Calculated properties

Within HSE06, Cu2PbO2 in C2/c (remark: doubtful: it includes the strain energy of another functional's geometry) is found to have a ΔHf of -0.7 eV/atom.